free-standing HfO₂ slab (parent phase: polar orthorhombic Pca21, orientation: (001), cation layers: 6), polar axis c, 1×2 cell, with 2 × (OH⁻ added on the positive face and H⁺ added on the negative face), doped with 1 Ta for Hf and 1 N for O per 52 Å² cell, dopants in the outermost cation layer at the polarization's negative face; r2SCAN on r2SCAN+rVV10 geometries (remark: not checked against measurements; includes a lasting rearrangement of the host); solution energy (taking up monoclinic TaON and giving off monoclinic HfO2) -0.729 eV per Ta